{"formula": "rock-salt HgTe", "sg": "Fm-3m", "xc": "r²SCAN", "remark": "doubtful: it includes the strain energy of another functional's geometry", "relative energy vs. the P3221 polymorph [meV per atom]": 99.60}
{"formula": "Na2Zn2CSe", "sg": "P4mm", "xc": "PET-OMat-S (machine-learned potential)", "atomic volume [Å^3/atom]": 18.3}
{"formula": "monoclinic V2Ti2Si3Ge", "sg": "Pm, no. 6", "xc": "r²SCAN", "min. Ti–1NN distance [angstrom]": 2.495, "distance from Ti to its farthest first-shell neighbor [angstrom]": 2.804}
{"formula": "Si5CGe4", "sg": "Imm2", "case": "+1% biaxial strain in the (001) plane", "xc": "MACE-MPA-0 (machine-learned potential)", "minimum optical phonon frequency ω_min at the Γ point (imaginary modes negative) [1/cm]": 73.24}
{"formula": "Hf4ZrCN4", "sg": "R3m", "case": "-2% biaxial strain in the (0001) plane", "xc": "PBE", "computed E_g [eV]": 0.00}
{"formula": "rhombohedral Sn5S3Te2", "sg": "R-3m, no. 166", "xc": "vdW-DF-cx", "atomic volume [Å^3/atom]": 27.5}
{"formula": "orthorhombic CSi2O6", "sg": "C222, no. 21", "xc": "PBE", "remark": "doubtful", "hole effective mass (harmonic mean over directions) [m0]": 2.408}
{"formula": "TlBiSe2", "sg": "R-3m", "xc": "LDA", "computed E_g [eV]": 0.00}
{"formula": "tetragonal In2PAs", "sg": "P-4m2, no. 115", "xc": "PET-MAD-S 1.6 (machine-learned potential)", "elastic modulus C44 [GPa]": 36.94, "isotropic Poisson ratio (VRH)": 0.305, "Vickers hardness H_V from an empirical formula [GPa]": 4.061, "polycrystalline longitudinal sound velocity [km s⁻¹]": 4.317, "transverse acoustic velocity v_T in polycrystalline form [km s⁻¹]": 2.285, "Debye temperature from elastic constants [K]": 253.3}
{"formula": "tetragonal Al2FeMn", "sg": "P4/mmm, no. 123", "xc": "PET-OMat-S (machine-learned potential)", "elastic modulus C44 [GPa]": 130.3, "isotropic Poisson ratio (VRH)": 0.258, "polycrystalline longitudinal sound velocity [km s⁻¹]": 6.966, "transverse acoustic velocity v_T in polycrystalline form [km s⁻¹]": 3.981, "Debye temperature from elastic constants [K]": 569.8}
{"formula": "hexagonal CdSe", "xc": "PBE+D3", "Debye temperature from elastic constants [K]": 168.5, "experiment": "Debye temperature = 180 K"}
{"formula": "monoclinic Al4In2NP5", "sg": "Cm, no. 8", "case": "+0.75% uniaxial strain along [100]", "xc": "PBEsol", "atomic volume [Å^3/atom]": 20.1}
{"formula": "trigonal Al2PAs", "sg": "P3m1, no. 156", "xc": "MACE-MPA-0 (machine-learned potential)", "atomic volume [Å^3/atom]": 22.1}
{"formula": "GeSe", "case": "2D form, +1% biaxial strain in its plane", "xc": "LDA", "EA [eV]": 3.66}
{"formula": "rhombohedral Cr2S3", "sg": "R-3", "xc": "PBE", "atomic volume [Å^3/atom]": 16.8}
{"formula": "BiGaO3", "sg": "C2/m", "case": "+1.6% uniaxial strain along [001], other dimensions held", "xc": "PBE", "mean nearest-neighbour distance [angstrom]": 2.057, "min. O–1NN distance [angstrom]": 1.956, "distance from O to its farthest first-shell neighbor [angstrom]": 2.139}